Simulation summary

[TASK] intermetallic CsKZnPb (Ama2), on the lattice of CsKCdPb: calculated band-gap energy = 1.05 eV